Computed values

We ran DFT-r2SCAN on a (20-23)-oriented surface of Mo2N (P63/mmc) and found that its surface energy per unit area is 3.01 J/m².
When Li2LaSi2C (I4/mmm) (face: (0 0 1)) is calculated with a learned potential, on slabs that it relaxed and DFT didn't, the weighted surface energy ⟨γ⟩ from the Wulff construction (slabs optimised with an ML potential, not with DFT) is 0.86 J/m², the relative area of the predominant {hkl} family on the equilibrium crystal shape (ECS), from MLIP-optimized slabs without DFT reoptimization is 40 %, the flatness of the equilibrium crystal shape from slabs relaxed with a machine-learning potential rather than DFT is 1.1, the Wulff shape elongation (MLIP-relaxed slabs, no DFT relaxation) is 1, the Wulff shape sphericity (MLIP-relaxed slabs, no DFT relaxation) is 0.93 and the proportion of the equilibrium habit covered by {001} faces, based on MLP-relaxed slabs without DFT re-relaxation is 17 %.
We ran DFT-r2SCAN on TiAl2Mg2BaSi2O12 (C2) and found that its volume is 12.2 A^3/atom.
We ran DFT-r2SCAN on Sc5O2N3 (R-3m) and found that its magnetic moment is 0.00 Bohr magnetons per atom.
When Cu2SrGeS4 (P3121) is calculated with DFT-HSE06, the calculated band gap is 2.39 eV. Experiment gives Cu2SrGeS4 (trigonal) a band gap of 2.8 eV.
We ran DFT-r2SCAN on VGaBe2N4 (I-42m) and found that its bulk modulus B_0 is 202 GPa.
When the (01-13) surface of Hf2Hg2N (P-3m1) is calculated with DFT-r2SCAN, the work function is 3.84 eV.
We ran DFT-PBEsol on Zr4ON3 (Pm-3m) and found that its formation energy is -2.08 eV per atom.
We ran PBEsol, with faces that a learned potential relaxed and DFT didn't on RbSc15O4 (P-6m2) and found that its formation energy of a 5 nm nanoparticle from MLIP-relaxed slabs (no DFT relaxation) is -1.049 eV per atom.
When La8LuSc7SbAsSe12S8Br2 (P1) is calculated with DFT-r2SCAN, the formation energy is -2.16 eV per atom.
When NbTa5Cs6BrF35 (P1) is calculated with r²SCAN+rVV10, the modulus of rigidity (G) is 5 GPa and the modulus of elasticity in tension is 14 GPa.
When Sn2(BF4)F3 (Pnma) is calculated with DFT-r2SCAN, the density is 3.93 g/cm3, the formation energy ΔE_cp relative to the most competing phases is -11 meV/atom and the energy of cohesion is 4.59 eV per atom.
When Ga5CoSm (P4/mmm) is calculated with DFT-r2SCAN, the density is 7.62 g/cm3, the formation energy ΔE_cp relative to the most competing phases is 6 meV/atom and the D(E_F) is 0.26 per eV per atom.
When a (010)-oriented surface of YCs3As2 (Ibam) is calculated with DFT-r2SCAN, the surface energy per unit area is 0.16 J/m².
When ZnO (F-43m) is calculated with r²SCAN+rVV10, the minimum eigenvalue of the hole effective-mass tensor is 1.56 mₑ, the hole effective mass in the heaviest direction is 1.56 mₑ, the magnitude of the exchange splitting of the valence band edge is 0.00 eV and the splitting between the top two valence bands at the VBM is 0.00 eV. Measurements on ZnO (wurtzite, P63mc) find a hole mass of 0.58 m_e.
We ran DFT-r2SCAN on LaBS3 (Pna21) and found that its formation energy is -1.56 eV per atom.